First-principles data

Compound; System; Theory; Remark; Gibbs energy of the first transition state relative to the separated reactants (Si-O forms and H transfer, 25 °C) [kJ/mol]; Gibbs energy of the second transition state relative to the separated reactants (H transfer, 25 °C) [kJ/mol]; Gibbs energy of the third transition state relative to the separated reactants (Si-O breaks, 25 °C) [kJ/mol]
Si–O hydrolysis (cluster: Si(OH)3-OSiH3, model for: SiO2, reagent and solvent: water); associative pathway in pure water, 6 extra explicit H2O; LC-ωPBE-D3(BJ)/SMD//B3LYP-D4; "this method missed its lab check; in ωB97M-V/SMD it lies below a neighboring minimum, so is no barrier from that side"; 61.9; 72.5; 73.0